Computed values

Task: estimate the ωB97M-V//ωB97X-D3(BJ) result for rearranged TaH2Cl3⁺ → TaHCl3 + H⁺ (gas phase) (remark: not checked against measurements).
Answer: fragmentation energy at 0 K 7.49 eV

Q: What does ωB97M-V//ωB97X-D3(BJ) give for the gas-phase dissociation AlCpCl⁺ → AlCl⁺ + Cp (remark: not checked against measurements)?
A: The fragmentation energy at 0 K is 4.96 eV.

Task: estimate the ωB97M-V//ωB97X-D3(BJ) result for gas-phase bond cleavage in HfF3Cl⁻ yielding HfF3 + Cl⁻ (remark: not checked against measurements).
Answer: fragmentation energy at 0 K 2.36 eV

Q: What does ωB97M-V//ωB97X-D3(BJ) give for the gas-phase dissociation Ni(CO)3(PH3)⁻ (in loosely held pieces) → Ni(CO)2(PH3)⁻ + CO (remark: not checked against measurements; the double hybrid and the other functionals disagree)?
A: The fragmentation energy at 0 K is 0.80 eV.

Q: What does ωB97M-V//ωB97X-D3(BJ) give for gas-phase bond cleavage in SrBr2⁻ yielding SrBr + Br⁻ (remark: not checked against measurements)?
A: The fragmentation energy at 0 K is 2.16 eV.

Q: What does ωB97M-V//ωB97X-D3(BJ) give for MgH(NH2)⁺ → H⁺ + Mg(NH2) in the gas phase (remark: not checked against measurements)?
A: The fragmentation energy at 0 K is 7.98 eV.

Task: estimate the ωB97M-V//ωB97X-D3(BJ) result for the gas-phase dissociation Nb(NtBu)Cl3⁺ → Nb(NtBu)Cl2 + Cl⁺ (remark: not checked against measurements).
Answer: fragmentation energy at 0 K 8.12 eV

Q: What does ωB97M-V//ωB97X-D3(BJ) give for the breakup of free Se(NCO)2⁺ into the NCO⁺ fragment ion and its neutral partner Se(NCO) (remark: not checked against measurements)?
A: The fragmentation energy at 0 K is 5.31 eV.

Q: What does ωB97M-V//ωB97X-D3(BJ) give for the gas-phase dissociation GaH2(NHMe)⁻ → GaH(NHMe) + H⁻ (remark: not checked against measurements; the ion is at best metastable)?
A: The fragmentation energy at 0 K is 2.56 eV.

Task: estimate the ωB97M-V//ωB97X-D3(BJ) result for CH2(SiCl3)2⁻(g) → SiCl3CH2(g) + SiCl3⁻(g) (parent molecule: bis(trichlorosilyl)methane) (remark: not checked against measurements).
Answer: fragmentation energy at 0 K 1.64 eV

Task: estimate the ωB97M-V//ωB97X-D3(BJ) result for the gas-phase dissociation MoCp2Me2⁺ → MoCp2Me⁺ + CH3 (remark: not checked against measurements; a ground state's spin is unsure).
Answer: fragmentation energy at 0 K 1.83 eV

Task: estimate the ωB97M-V//ωB97X-D3(BJ) result for the gas-phase dissociation RuEt(CO)2⁻ → Ru(CO)2⁻ + C2H5 (remark: not checked against measurements; unsure, as CCSD(T) disagrees).
Answer: fragmentation energy at 0 K 2.95 eV